DFT results

Crystal & Symmetry & Theory & Solar absorptance of an opaque sample [%] & T$_{vis}$ of a 10 nm film [%] \\
\hline
O$_{12}$Sr$_3$Ta$_4$ & Im$\bar{3}$, No. 204 & r²SCAN & 47 & 98 \\